Calculated properties

TaAu3 (Pm-3m) by r²SCAN+rVV10 → density 18.25 g/cm³, cohesive energy 4.65 eV/atom, states at Fermi level 0.97 per eV per atom
DyMn3Si (P4/nmm) by r2SCAN meta-GGA → density 6.75 g/cm³, energy above competing phases 47 meV/atom, states at Fermi level 0.82 per eV per atom
Ba2Fe3O7 (R3m) by r2SCAN meta-GGA → density 4.18 g/cm³, energy above competing phases 99 meV/atom, cohesive energy 5.28 eV/atom
MoRe2Os5C2 (P-6m2), compare: mixture by RPBE → volume in RPBE 12.87 Å³ per atom, formation energy in RPBE 0.000 eV per atom
In2SnO2 (P-3) by r²SCAN+rVV10 → volume 17.5 Å³/atom
SrCoP (I41md) by r2SCAN meta-GGA → density 4.76 g/cm³, energy above competing phases 197 meV/atom, cohesive energy 3.98 eV/atom, states at Fermi level 0.06 per eV per atom
NiCoSnO5 (Pna21) by r²SCAN+U+rVV10 → density 6.50 g/cm³
Ti2SnRu3O12 (I41md) by r²SCAN+U → shear modulus 103 GPa, Young's modulus 271 GPa
AgV2O5 (P-1) by r²SCAN+U → volume 11.8 Å³/atom
V2OS3 (P21/m) by r²SCAN+rVV10 → formation energy -1.38 eV/atom
β-strontium carbodiimide by GW (G0W0 from r²SCAN) → theoretical band gap 5.51 eV
Ni2TiSiO6 (Pna21) by r²SCAN+U → theoretical least direct gap 3.73 eV